formula; system; functional; remark; Bader charge of Ru (ground state) [e]; Bader charge of Ru (with the core hole, counting its charge) [e]
clean Ru(0001) surface; "surface Ru atom (bonded to 9 Ru, and to 2 C of the adsorbate; 0.1 Å above the adsorbate-free surface's top heavy atom) beside intact adsorbed hexafluorobutadiene, 0.99 nm⁻² coverage"; r²SCAN on r²SCAN+rVV10 geometries; -; 0.07; -0.24
pristine RuAl(110); "surface Ru atom (bonded to 6 Al and 4 Ru, and to Cl of the adsorbate; 0.1 Å above the adsorbate-free surface's top heavy atom; one of 2 alike) beside reacted SiH3Cl (split into SiH (on Ru), 2 × H (on Ru) and Cl (on Al and Ru)), 1.00 nm⁻² coverage"; r²SCAN on r²SCAN+rVV10 geometries; other products may be lower; -1.55; -1.42